Simulation summary

tetragonal CrMo2O6 (P4_2/mnm) by GGA-PBE -> modulus of rigidity 120 GPa, tensile modulus 310 GPa
BaAs3 (C2/m) by r²SCAN+rVV10 -> modulus of rigidity 26 GPa, tensile modulus 64 GPa
hexagonal LuPt2Sn (P6_3/mmc) by r²SCAN -> modulus of rigidity 57 GPa, tensile modulus 153 GPa
B20 NiSi (P213) by r²SCAN -> modulus of rigidity 46 GPa, tensile modulus 128 GPa; vs expt.: NiSi (Pnma): Young's modulus = 132 GPa (average in polycrystalline thin film)
NaGaO2 (I-42d) by r²SCAN+rVV10 -> modulus of rigidity 31 GPa, tensile modulus 81 GPa
triclinic Cs3PdAuO4 (P1) by r²SCAN+rVV10 -> modulus of rigidity 10 GPa, tensile modulus 28 GPa
fcc RhH by GGA-PBE -> modulus of rigidity 62 GPa, tensile modulus 169 GPa
monoclinic RbNb2MoRe3Te6 (Pm) by r²SCAN -> modulus of rigidity 13 GPa, tensile modulus 32 GPa
tetragonal Ta2CrB2 (P4/mbm) by r²SCAN -> modulus of rigidity 223.2 GPa, tensile modulus 535 GPa
RbBaAuO2 (Cmmm) by r²SCAN -> modulus of rigidity 25 GPa, tensile modulus 65 GPa
orthorhombic ZrIrP (Pnma) by GGA-PBE -> modulus of rigidity 104 GPa, tensile modulus 269 GPa
Mg3BeB5 (P-62m) by GGA-PBE -> modulus of rigidity 94 GPa, tensile modulus 225 GPa